Computed values

| formula | space group | case | functional | computed smallest direct gap [eV] |
|---|---|---|---|---|
| marcasite ferrous disulfide | - | under 8 GPa pressure | r²SCAN | 1.610 |
| trigonal ZrSi4C5 | P3m1 | - | HSE | 1.685 |